Task: estimate the HSE06 result for ytterbium(II) iodide (Pnma, orthorhombic).
Answer: electron effective mass 0.50 electron masses

Q: What does HSEsol give for Fr3HI2 (P-3m1, trigonal)?
A: The electron effective mass is 0.41 electron masses.